Simulation summary

Formula	System	Method	Remark	Thermodynamic energy threshold E_thr at 0 K [eV]
gas-phase dissociative ionization e⁻ + NiCl2(NHMe2) → NiCl(NHMe2) + Cl⁺ + 2 e⁻	-	ωB97M-V//ωB97X-D3(BJ)	not checked against measurements	16.35
the gas-phase dissociative ionization e⁻ + AlFBr → AlF + Br⁺ + 2 e⁻	-	ωB97M-V//ωB97X-D3(BJ)	not checked against measurements	13.69
the gas-phase dissociative ionization e⁻ + AlMe2(hfac) → AlMe(hfac)⁺ + CH3 + 2 e⁻	hfac: hexafluoroacetylacetonato	ωB97M-V//ωB97X-D3(BJ)	not checked against measurements	9.55
gas-phase ion-pair formation e⁻ + HfF4(NCMe) → HfF3(NCMe)⁺ + F⁻ + e⁻	NCMe: acetonitrile	ωB97M-V//ωB97X-D3(BJ)	not checked against measurements	9.03
gas-phase DEA reaction CHFBrI + e⁻ → CHBrI⁻ + F	-	CCSD(T)//ωB97X-D3(BJ)	not checked against measurements	2.64
electron-impact fragmentation of SbCl2(SH) gas into the positive ion SbCl2⁺ and the negative ion SH⁻	-	CCSD(T)//ωB97X-D3(BJ)	not checked against measurements	8.60
gas-phase reaction e + SiFBr2I → SiFBrI + Br⁺ + 2e	-	CCSD(T)//ωB97X-D3(BJ)	not checked against measurements	15.52
gas-phase dissociative ionization e⁻ + TiCl2(OEt) → TiCl(OEt) + Cl⁺ + 2 e⁻	-	PBE0-D3(BJ)//ωB97X-D3(BJ)	not checked against measurements	17.68